hydroxylated m-HfO2(-111) (2.3 terminal OH/nm², 2.3 bridging OH/nm²), reaction O-H* + Ru(EtCp)2 → O-Ru(EtCp)* + EtCpH (Ru(EtCp)2 = bis(ethylcyclopentadienyl)ruthenium) at a full inhibitor layer of aniline (bound by aniline + OH* → C6H6N* + H2O; 4.6 per nm²), less one molecule per cell,, 1.31 nm² cell, gas at 10 Pa / transition-state theory on ωB97M-V//r²SCAN+rVV10 (remark: not checked against measurements; from a constrained structure, not a true saddle; with estimated vibrations) / Arrhenius parameter E_a for the rate constant from the adsorbed state at 250 °C: 6.57 eV / log10(k/s⁻¹) from the adsorbed state at 250 °C: -50.1 / log10 of the fraction of impinging molecules that react at 250 °C: -60.3
amorphous SiO2 surface bearing 4.1 OH groups per nm², reaction C2F3O2* + H2O → CF3COOH + OH* at a full inhibitor layer of CF3COOH (bound by CF3COOH + OH* → C2O2F3* + H2O; 3.4 per nm²), 1.45 nm² cell, gas at 10 Pa / transition-state theory on optB88-vdW//r²SCAN+rVV10 (remark: r2SCAN+rVV10 missed its lab check on layers' densities and losses; an unconfirmed saddle; one patch of a glass that a learned potential made; the slab has a lower form; with estimated vibrations) / Arrhenius parameter E_a for the rate constant from the adsorbed state at 250 °C: 0.80 eV / log10(k/s⁻¹) from the adsorbed state at 250 °C: 7.0 / log10(k_−1/s⁻¹) for the reverse step at 250 °C: 8.1 / log10 of the fraction of impinging molecules that react at 250 °C: -4.4